{"compound": "gas-phase dissociative electron attachment e⁻ + InMe2(dmae) → InMe(dmae)⁻ + CH3", "system": "dmae: 2-dimethylaminoethoxo", "method": "r2SCAN-D4//ωB97X-D3(BJ)", "remark": "not checked against measurements", "thermochemical threshold energy at 0 K [eV]": 1.22}
{"compound": "dissociative electron capture by gaseous TiH3Cl to give TiH2Cl⁻ and atomic hydrogen", "method": "CCSD(T)//ωB97X-D3(BJ)", "remark": "not checked against measurements", "thermochemical threshold energy at 0 K [eV]": 0.90}
{"compound": "the gas-phase dissociative ionization e⁻ + In(OMe)3 → In(OMe)2⁺ + OCH3 + 2 e⁻", "method": "r2SCAN-D4//ωB97X-D3(BJ)", "remark": "not checked against measurements", "thermochemical threshold energy at 0 K [eV]": 10.01}
{"compound": "the gas-phase dissociative ionization e⁻ + SiI(NMe2) → SiI⁺ + NMe2 + 2 e⁻", "method": "CCSD(T)//ωB97X-D3(BJ)", "remark": "not checked against measurements", "thermochemical threshold energy at 0 K [eV]": 11.12}
{"compound": "gas-phase dissociative ionization e⁻ + Si(iPr)4 → Si(iPr)3⁺ + iPr + 2 e⁻", "method": "B2GP-PLYP-D3(BJ)//ωB97X-D3(BJ)", "remark": "not checked against measurements", "thermochemical threshold energy at 0 K [eV]": 9.29}
{"compound": "electron-induced loss of a singly charged fluorine cation from gas-phase GaHF leaving neutral GaH and 2 free electrons", "method": "ωB97M-V//ωB97X-D3(BJ)", "remark": "not checked against measurements", "thermochemical threshold energy at 0 K [eV]": 21.38}
{"compound": "dissociative ionization of gaseous InH3(NH3) by electron impact to give InH3 + NH3⁺ + 2 e⁻", "method": "B2GP-PLYP-D3(BJ)//ωB97X-D3(BJ)", "remark": "not checked against measurements", "thermochemical threshold energy at 0 K [eV]": 10.77}
{"compound": "gas-phase dissociative electron attachment e⁻ + Ru(EtCp)Me(CO)2 → Ru(EtCp)(CO)2 + CH3⁻", "method": "PBE0-D3(BJ)//ωB97X-D3(BJ)", "remark": "not checked against measurements", "thermochemical threshold energy at 0 K [eV]": 2.34}
{"compound": "dissociative electron ionisation of an isolated Zn(OH)2 molecule into Zn(OH)⁺, neutral OH and 2 outgoing electrons", "method": "B2GP-PLYP-D3(BJ)//ωB97X-D3(BJ)", "remark": "not checked against measurements", "thermochemical threshold energy at 0 K [eV]": 12.84}
{"compound": "dissociative electron capture by gaseous PBr2 to give PBr⁻ and atomic bromine", "method": "B2GP-PLYP-D3(BJ)//ωB97X-D3(BJ)", "remark": "not checked against measurements", "thermochemical threshold energy at 0 K [eV]": 1.43}
{"compound": "the gas-phase dissociative electron attachment e⁻ + SnMe3(CH2SiMe3) → SnMe2(CH2SiMe3)⁻ + CH3", "method": "PBE0-D3(BJ)//ωB97X-D3(BJ)", "remark": "not checked against measurements", "thermochemical threshold energy at 0 K [eV]": 1.22}
{"compound": "the gas-phase dissociative electron attachment e⁻ + SiH3(NsBu2) → SiH3⁻ + NsBu2", "method": "B2GP-PLYP-D3(BJ)//ωB97X-D3(BJ)", "remark": "not checked against measurements", "thermochemical threshold energy at 0 K [eV]": 2.45}